compound	case	functional	remark	shortest bond length O-Al [Å]	longest bond length O-Al [Å]	bond length O-Hf (to the adsorbate) [Å]
amorphous Al2O3 with 7.2 F per nm²	surface O atom (bonded to 2 Al, and to Hf of the adsorbate; 2.1 Å below the adsorbate-free surface's top heavy atom) beside intact adsorbed HfCl4, coverage 0.90 per nm²	r²SCAN+rVV10	one small patch, and a learned potential made the glass; the surface is metastable, as it has a lower form; at best metastable, as a reacted form is lower	1.74	1.75	2.33